Simulation summary

ScOI (scandium oxyiodide) [R-3m]
functional: r2SCAN+D4
holes' least distance to the next band, among the states near their edge: 0.00 eV
hole mass in the lightest direction: 0.48 mₑ
hole mass in the heaviest direction: 4.61 mₑ
holes' distance to the next band at their edge: 0.00 eV
mean hole mass within the layers: 0.48 mₑ

Cu2IBr [Pnma]
functional: r2SCAN+D4
holes' least distance to the next band, among the states near their edge: 0.00 eV
hole mass in the lightest direction: 0.78 mₑ
hole mass in the heaviest direction: 13.38 mₑ
holes' distance to the next band at their edge: 0.03 eV
mean electron mass within the layers: 0.32 mₑ

ScSI [Pmmn]
functional: r2SCAN+D4
holes' least distance to the next band, among the states near their edge: 0.28 eV
hole mass in the lightest direction: 0.23 mₑ
hole mass in the heaviest direction: 1.48 mₑ
holes' distance to the next band at their edge: 0.35 eV
ratio of the heaviest to the lightest electron mass within the layers: 5.8
electron mass in the lightest direction within the layers: 0.85 mₑ

AsTeI [P21/m]
functional: r2SCAN+D4
holes' least distance to the next band, among the states near their edge: 0.23 eV
hole mass in the lightest direction: 0.48 mₑ
hole mass in the heaviest direction: 2.28 mₑ
holes' distance to the next band at their edge: 0.58 eV
mean electron mass within the layers: 0.26 mₑ

FeCoAc2O6 [C2/m]
functional: r2SCAN+U
holes' least distance to the next band, among the states near their edge: 0.00 eV
hole mass in the lightest direction: 0.81 mₑ
hole mass in the heaviest direction: 0.93 mₑ
holes' distance to the next band at their edge: 0.01 eV

I-Cu2WS4 [I-42m]
functional: r2SCAN+D4
holes' least distance to the next band, among the states near their edge: 0.01 eV
hole mass in the lightest direction: 1.13 mₑ
hole mass in the heaviest direction: 2.07 mₑ
holes' distance to the next band at their edge: 0.06 eV
mean electron mass within the layers: 1.05 mₑ

MnNiTl2O6 [P2_1/m]
functional: r2SCAN+U
holes' least distance to the next band, among the states near their edge: 0.35 eV
hole mass in the lightest direction: 1.06 mₑ
hole mass in the heaviest direction: 8.20 mₑ
holes' distance to the next band at their edge: 0.42 eV
distance from the electrons' edge to the other spin's: 0.00 eV
distance from the holes' edge to the other spin's: 0.00 eV

GaTeI [P3m1]
functional: r2SCAN+D4
holes' least distance to the next band, among the states near their edge: 0.00 eV
hole mass in the lightest direction: 1.30 mₑ
hole mass in the heaviest direction: 3.01 mₑ
holes' distance to the next band at their edge: 0.00 eV
mean electron mass within the layers: 0.13 mₑ